DFT results

Compound & Symmetry & System & Theory & Remark & Result \\
\hline
SnZr$_{2}$N$_{4}$ & #74 & - & GLLB-SC & - & calculated E$_{g}$ (direct) 2.991 eV \\
HfGeO$_{4}$ & #166 & - & WC & - & calculated energy band gap 1.60 eV \\
AuGa$_{3}$ & #223 & at p = 5 GPa & r2SCAN+SOC & doubtful & electronic DOS in a window of about ±0.2 eV centered on the Fermi energy 0.372 states/eV per atom \\
Ni$_{11}$Ge$_{2}$Se$_{4}$ & #99 & under biaxial strain of +2.4% in the (001) plane, other dimensions fixed & rev-vdW-DF2 & - & electronic DOS in a window of about ±0.4 eV centered on the Fermi energy 0.734 states/eV per atom; strain-induced change in total energy 9.825 meV per atom; average in-plane stress (tensile positive) 4.170 GPa \\
MgCuO2 & P3m1 & - & PBE & - & crystal density 4.158 g cm⁻³; mean distance to the closest neighbouring atom 1.973 angstrom; a-axis length 3.274 angstrom; unit-cell parameter c 20.62 angstrom; mean bond length between the Cu site and its 4 nearest neighbours 1.984 angstrom \\
Ba2HfZrP4 & P4mm & +2% biaxial strain in the (001) plane & r2SCAN & doubtful & electronic DOS in a window of about ±0.2 eV centered on the Fermi energy 0.065 states/eV per atom \\
CuPt-type InGaP$_{2}$ & - & - & r2SCAN & - & bulk modulus B$_{0}$ 76 GPa \\
TaNbC2 & P-6m2 & - & PET-OMAD-S (machine-learned potential) & - & G$_{VRH}$ 189.2 GPa; isotropic Young's modulus in the Voigt–Reuss–Hill (VRH) scheme 467.3 GPa; elastic modulus C$_{11}$ 498.9 GPa; elastic modulus C$_{12}$ 151.9 GPa; elastic modulus C$_{13}$ 192.8 GPa; elastic modulus C$_{33}$ 585.2 GPa \\
SnGeAs$_{2}$ & #122 & - & PBEsol & - & calculated energy band gap 0.00 eV \\
Ta$_{3}$VO$_{10}$ & #8 & - & r2SCAN+rVV10 & - & calculated E$_{g}$ (direct) 1.111 eV \\
NaI & Fm-3m & - & LDA & - & electron effective mass m* 0.24 m_e \\
Hf$_{3}$SnO$_{8}$ & #164 & - & PBE & - & calculated E$_{g}$ (direct) 2.365 eV \\